r²SCAN+rVV10 run on TaNb5O8(PO4)4F2 in P21/c finished: bulk modulus = 67 GPa
DFT (r2SCAN) run on Nb15MoCo16Ge12Si4 in I-43m finished: density = 7.87 g/cm³, energy above competing phases = 36 meV/atom, cohesive energy = 5.57 eV/atom, states at Fermi level = 0.23 per eV per atom
r²SCAN+rVV10 run on Cs2Ni9In7Sb4 in R-3m, NM calculation finished: density = 6.33 g/cm³, cohesive energy = 3.70 eV/atom, states at Fermi level = 0.469 per eV per atom
DFT (r2SCAN) run on Tl2TiF6 in R-3m, (01-12) surface finished: surface energy = 0.11 J/m²
DFT (r2SCAN) run on Sr5NiPd2Zn2 in Cmcm finished: bulk modulus = 31 GPa
r²SCAN+rVV10 run on LiZn2GaS4 in Pmn21 finished: density = 3.57 g/cm³, energy above competing phases = 3 meV/atom, cohesive energy = 3.62 eV/atom
DFT (r2SCAN) run on MgAlSi2Te6 in P312 finished: formation energy = -0.35 eV per atom
r²SCAN+rVV10 run on BaSr4O5 in C2/m finished: net magnetic moment = 0.00 μB per atom
hybrid DFT (HSE06) run on Ba10(O2)(PO4)6 in P-3 finished: calculated least direct gap = 4.10 eV
r²SCAN+rVV10 run on Sn2TeS in P21/m, (100) face finished: ionization potential = 4.16 eV
DFT (r2SCAN) run on RhGe in Pnma finished: density = 9.63 g/cm³, energy above competing phases = -59 meV/atom, cohesive energy = 5.21 eV/atom, states at Fermi level = 0.46 per eV per atom [observed: density = 9.7 g/cm³ (calculated from X-ray cell)]
the study of a defect (r²SCAN+rVV10, along one configuration coordinate) run on AlTe in C2/m, Sb substituting for Te (Sb_Te) finished: room-temperature width of the acceptor's emission band = 0.22 eV, defect's Huang-Rhys factor = 5.1
DFT (r2SCAN) run on B33 TiNi finished: shear modulus = 44 GPa, Young's modulus = 123 GPa [observed: TiNi (austenite, Pm-3m): Young's modulus = 83 GPa (approximate value); TiNi (phase not stated): shear modulus = 27 GPa (parent (austenite) phase)]
r²SCAN+rVV10 run on LiCu2Cd2In3Se8 in Pmm2 finished: bulk modulus = 52 GPa
DFT (r2SCAN) run on ZrVNi4 in F-43m finished: shear modulus = 96 GPa, Young's modulus = 246 GPa
DFT (r2SCAN) run on CoSi4 in P-3m1 finished: volume = 15.0 Å³ per atom
DFT (r2SCAN) run on SrCe(AsO4)2 in I-4m2 finished: net magnetic moment = 0.00 μB per atom
r²SCAN+rVV10 run on CsNdS2 in R-3m finished: formation energy = -2.13 eV per atom
G0W0 from r²SCAN (with r²SCAN's spin-orbit coupling added) run on NbS2Cl2 in C2/m finished: calculated least direct gap by G0W0 with spin-orbit coupling = 2.72 eV, calculated excess of the least direct gap over the band gap by G0W0 with spin-orbit coupling = 0.00 eV
DFT (r2SCAN) run on TiNb2Co2NiSi3 in Pnma, (012) face, NM calculation finished: surface energy = 2.94 J/m²
r²SCAN+rVV10 run on Ba9(AsO5)(AsO4)5 in P1 finished: hole self-trapping energy = 1.51 eV, depth of the self-trapped hole's level = 3.04 eV
vdW-DF3-opt2 run on SnGeSe2 in Pmc21 finished: barrier to sliding = 6.71 meV/Å²
DFT (r2SCAN) run on ZrIrSb in F-43m, (111) surface (remark: may be polar) finished: surface energy = 1.79 J/m²
DFT (r2SCAN) run on HfOS in P213 (remark: no self-trapped carrier was found) finished: hole self-trapping energy = 0.00 eV
DFT (r2SCAN) run on Y5O4 in P63/mmc finished: formation energy = -2.79 eV per atom
DFT (r2SCAN) run on Ir3GaSb in P4/nmm finished: net magnetic moment = 0.00 μB per atom
DFT (r2SCAN) run on Ir2Ga in P2/m, (11-3) face finished: surface energy = 1.78 J/m²
r²SCAN+rVV10, harmonic run on KTi7C26S14 in P3 finished: lowest optical phonon at Γ (negative if imaginary) by r2SCAN = 13 cm⁻¹, highest phonon at Γ without the LO shift by r2SCAN = 1583 cm⁻¹, lowest phonon among the waves that double the cell (negative if imaginary) by r2SCAN = 2 cm⁻¹, most imaginary phonon (negative, or 0 if there is none) by r2SCAN = 0 cm⁻¹, top of the phonon spectrum by r2SCAN = 1622 cm⁻¹, mean phonon frequency by r2SCAN = 611 cm⁻¹
DFT (r2SCAN) run on Ni5Cu2Zn6 in I-43m, (321) face, NM calculation finished: surface energy = 1.68 J/m²
r²SCAN, initial state alone run on RbSiF5 in Cm, element: Si finished: mean initial-state estimate of the Si 2p3/2 binding energy = 97.70 eV, range of the initial-state estimates of Si 2p3/2 over the sites = 1.83 eV
hybrid DFT (HSE06) run on CaMg5MnO8 in Immm finished: calculated least direct gap = 4.54 eV, density = 3.66 g/cm³, energy above competing phases = 56 meV/atom
DFT (r2SCAN) run on TaWAu in P4/mmm finished: net magnetic moment = 0.00 μB per atom